Computed values

Q: What does DFT (PBE) give for CaZn$_2$Pd$_3$ (space group P6/mmm) (remark: doubtful: the cell and its end members may not have kept one structure)?
A: The CaPd$_5$–CaZn$_5$ mixing energy (P6/mmm endmembers as reference) is -313.0 meV atom⁻¹.